* monoclinic CuHgI$_2$ [P2/m]: r2SCAN+rVV10 hull distance 58 meV per atom, cohesive energy of the solid 2.14 eV per atom, theoretical density 6.62 g/cm^3, ΔH$_f$ (incl. SOC) -0.179 eV per atom
* SrBiF5 [C2/c]: DFT-r2SCAN ⟨V$_{Bader}$⟩(Sr) 16.6 Å3, ⟨V$_{Bader}$⟩(Bi) 15.7 Å3, ⟨V$_{Bader}$⟩(F) 13.7 Å3
* monoclinic MnTiSe$_4$ [C2/m]: r2SCAN+rVV10 (remark: metallic, and in good metals electrons carry most of the heat) Pugh ratio (K/G) 1.77, speed of longitudinal sound waves 3.36 km/s, transverse sound velocity 1.91 km/s, Debye-averaged speed of sound 2.12 km/s, Debye temperature 227 K, κ$_L$,min 0.52 W/mK
* monoclinic Zr$_2$AuGa$_2$ [C2/m]: DFT-r2SCAN average interband ε₂ between 800 and 2500 nm 36
* Tl5AcS4 [C2/m]: r2SCAN+rVV10 effective mass of electrons 0.34 mₑ
* tetragonal Zr$_3$VPt$_{12}$ [P4/mmm]: DFT-r2SCAN 4d-projected electron count per Zr site in the occupied bands 2.9, Zr 4d-band center vs. E$_F$ (occupied states) -4.02 eV, 3d-projected electron count per V site in the occupied bands 3.7, V 3d-band center vs. E$_F$ (occupied states) -2.14 eV, 5d-projected electron count per Pt site in the occupied bands 9.0, Pt 5d-band center vs. E$_F$ (occupied states) -3.79 eV
* B8P4Br6 [P-1]: r2SCAN+rVV10 hull distance 294 meV per atom, cohesive energy of the solid 4.28 eV per atom, theoretical density 2.70 g/cm^3
* tetragonal ScTiRuRh [P4mm]: DFT-r2SCAN 3d-projected electron count per Sc site in the occupied bands 1.8, Sc 3d-band center vs. E$_F$ (occupied states) -2.63 eV, 3d-projected electron count per Ti site in the occupied bands 2.7, Ti 3d-band center vs. E$_F$ (occupied states) -2.83 eV, 4d-projected electron count per Ru site in the occupied bands 7.4, Ru 4d-band center vs. E$_F$ (occupied states) -2.76 eV
* rhombohedral LiAm$_3$TaO$_6$ [R-3c]: DFT-r2SCAN maximum local spin magnetic moment μ$_{spin}$ within a sphere 5.96 Bohr magnetons, ΔE (lowest non-altermagnetic order minus lowest altermagnetic order) -12 meV per magnetic atom
* triclinic Na$_4$Si$_2$Se$_5$ [P-1]: DFT-r2SCAN ⟨q$_{Bader}$⟩(Na) 0.86 e, ⟨q$_{Bader}$⟩(Si) 1.66 e, ⟨q$_{Bader}$⟩(Se) -1.35 e
* hexagonal SrPtP [P-6m2]: DFT-r2SCAN 5d-projected electron count per Pt site in the occupied bands 9.2, Pt 5d-band center vs. E$_F$ (occupied states) -3.45 eV, 3p-projected electron count per P site in the occupied bands 4.1, P 3p-band center vs. E$_F$ (occupied states) -3.43 eV
* monoclinic LiPuO$_2$ [P2$_1$/c]: r2SCAN+U nearest-neighbour Li–O distance 1.86 Å, nearest-neighbour Pu–O distance 2.30 Å
* SrGe4O9 [P321]: DFT-r2SCAN ⟨q$_{Bader}$⟩(Sr) 1.74 e, ⟨q$_{Bader}$⟩(Ge) 2.51 e, ⟨q$_{Bader}$⟩(O) -1.31 e
* Hg7O3Cl2 [Pbcm]: r2SCAN shifted to the HSE06 gap zero-frequency electronic refractive index 2.46, electronic dielectric constant 6.04, index of refraction n for 589 nm light 2.74, Δn(λ → ∞) 0.425, birefringence (λ = 589 nm) 0.627, photon energy hν at the 1 per micron onset of direct absorption 2.13 eV
* hexagonal La$_2$Pd$_2$SiAs [P-6m2]: DFT-r2SCAN wavelength at the reflectance minimum 540 nm, reflectance at the local minimum of the reflection spectrum 30 %
* orthorhombic Au$_5$CdAl$_2$ [Immm]: DFT-r2SCAN average interband ε₂ between 800 and 2500 nm 38
* monoclinic EuAt$_2$·2H$_2$O [C2/c]: DFT-r2SCAN VB1–VB2 splitting in the spin channel of the VBM 0.00 eV, energy spacing ΔE between the α- and β-spin valence-band tops 1.59 eV
* Ca3YZn4 [P4/mmm]: DFT-r2SCAN absorptive part of the interband relative permittivity at 3 eV 7.9, absorptive part of the interband relative permittivity at 5 eV 4.4
* tetragonal RhMoO$_4$ [I4$_1$md]: DFT-HSE06 magnitude of the largest Mo magnetic moment within atomic spheres 0.58 Bohr magnetons
* trigonal RbTlCaCl$_6$ [P312]: DFT-HSE06 computed E$_g$^dir 3.76 eV, computed band gap with SOC 3.74 eV, computed E$_g$^dir (with SOC) 3.75 eV
* orthorhombic PdPt$_2$Zn$_8$ [Immm]: DFT-r2SCAN electric field gradient V$_{zz}$ at Pd -1.75 ×10²¹ V/m², Pd-site field-gradient asymmetry parameter 0.28, Pd quadrupolar coupling magnitude 28.0 MHz, highest ν$_{NQR}$(Pd) 8.26 MHz
* monoclinic silver tetrafluoroaurate (AgAuF$_4$) [C2/c]: DFT-r2SCAN r2SCAN band gap without spin-orbit coupling 1.61 eV
* trigonal Ac$_2$PH$_2$I [P-3m1]: DFT-r2SCAN ⟨V$_{Bader}$⟩(Ac) 25.0 Å3, ⟨V$_{Bader}$⟩(P) 31.7 Å3, ⟨V$_{Bader}$⟩(H) 10.3 Å3, ⟨V$_{Bader}$⟩(I) 42.4 Å3
* ScMgCu4Sn2 [P4/mmm]: DFT-r2SCAN C11 183 GPa, C12 38.3 GPa, C13 85.6 GPa, C33 122 GPa, C44 51.4 GPa, C66 17.5 GPa